Sb_Si at the CoSi$_2$(111) (Si-terminated)/TaN(0001) (WC-type, N-terminated) coincidence interface, solute replacing the most open Si atom, one per 0.86 nm², 7:12 surface-cell coincidence, 10.9° rotation, strain on TaN -2.2% and -2.2%
functional: r²SCAN
remark: not checked against measurements; an idealized interface, with no sites tried inside the TaN; a lower structure may exist; the clean interface may be only metastable
segregation energy from a substitutional site in bulk CoSi2 (negative if bound): -0.73 eV

Co on the Si site at the Σ11 (113)[1$\bar{1}$0] symmetric tilt grain boundary in fluorite CoSi$_2$, replacing Si at a distance of 1.4 Å from the grain-boundary plane, 0.94 nm² per antisite atom
functional: r²SCAN
remark: not checked against measurements
segregation energy from a substitutional site in bulk CoSi2 (negative if bound): -0.17 eV

Cu replacing Si at the coincidence-lattice interface between Si-terminated CoSi$_2$(111) and β-Si$_3$N$_4$(0001), solute replacing the most open Si atom, one per 0.49 nm², 4:1 surface-cell coincidence, 0° rotation, strain on Si$_3$N$_4$ -1.2% and -1.2%
functional: r²SCAN
remark: not checked against measurements; an idealized interface, with no sites tried inside the Si3N4
segregation energy from a substitutional site in bulk CoSi2 (negative if bound): -0.17 eV

substitutional C on the Si site at the Si-terminated CoSi$_2$(111)/Ru(0001) coincidence interface, substituting on the most compressed Si site, one solute atom per 0.86 nm², matched at 7:13 surface cells, rotated by 5.2°, Ru strained by 2% and 2%
functional: r²SCAN
remark: not checked against measurements; an idealized interface, with no sites tried inside the Ru
segregation energy from a substitutional site in bulk CoSi2 (negative if bound): -0.63 eV

S substituting for Co at the coincidence interface of Si-terminated CoSi2(111) with N-terminated wurtzite AlN(000-1), solute replacing the most open Co atom, one per 1.10 nm², 9:13 surface-cell coincidence, 13.9° rotation, strain on AlN 0.7% and 0.7%
functional: r²SCAN
remark: not checked against measurements; an idealized interface, with no sites tried inside the AlN; the solute relaxes over 1 Å off that site
segregation energy from a substitutional site in bulk CoSi2 (negative if bound): -0.60 eV

P substituting for Co at the coincidence interface of Si-terminated CoSi2(111) with Si-terminated 3C-SiC(111), substitutional on Co (1.9 Å from the interface plane, one solute per 1.10 nm²), 9:13 commensurate cells, misorientation 13.9°, SiC strains 1.5% and 1.5%
functional: r²SCAN
remark: not checked against measurements; an idealized interface, with no sites tried inside the SiC
segregation energy from a substitutional site in bulk CoSi2 (negative if bound): -0.25 eV